compound	space group	case	theory	remark	N(E) within ~0.2 eV of EF [states/eV per atom]
NiTh	-	(100)-cut slab, about 14 Å thick	LDA	-	0.962
Ni2Ti2GeSi (100) surface	Pmn2_1	5.6 Å film	PBE	-	1.294
TaLaSr2As4 (100) surface	C2/m	21.4 Å film	r2SCAN	doubtful	0.198
ScLa3 (100) surface	Imm2	5.4 Å film	r2SCAN	-	1.591